Calculated properties

formula	space group	case	method	remark	result
MgGe3S2Se2	R-3m, rhombohedral	-	DFT-PBEsol	-	B0 70 GPa
Ruddlesden-Popper Sr2MnO4	-	+2.4% biaxial strain in the (100) plane	SevenNet-l3i5 (machine-learned potential)	not the ground state; without LO-TO splitting	ω_max(Γ) 490 1/cm
Sc2SiO5	I41/amd	-	PET-MAD-S 1.6 (machine-learned potential)	without LO-TO splitting	ω_max(Γ) 942 1/cm
VSnO4	I41md	-	MACE-MPA-0 (machine-learned potential)	-	VRH shear modulus G 87.58 GPa; Hill-averaged Young's modulus 231.3 GPa; maximum zone-centre vibrational frequency of the computational cell 717.8 1/cm; polycrystalline Poisson's ratio ν (Hill average) 0.321; aggregate compressional wave velocity VP 7.649 km s⁻¹; polycrystalline transverse sound velocity 3.931 km s⁻¹